{"compound": "amorphous InGaZnO4 (cooled at 270 K/ps)", "system": "O atom (bonded to 2 Ga and 1 Zn; to 1 In, 1 Ga and 1 Zn without the defect; 2.57 Å from the defect) at an O vacancy holding one H (charge -1; as H on metal; the missing O was bonded to 2 In, 1 Ga and 1 Zn; nearest metals Zn at 1.8 Å, In at 1.8 Å, Ga at 1.9 Å, In at 2.7 Å and Ga at 3.3 Å)", "method": "r2SCAN meta-GGA", "remark": "such values missed their lab check; a learned potential made the glass; it may ionize in a larger cell; metals trap two of the electrons, and in HSE06 such forms are almost never as stable as charge +1; includes a lasting rearrangement of the glass", "¹⁷O C_Q [MHz]": 4.59, "quadrupole asymmetry parameter η": 0.62}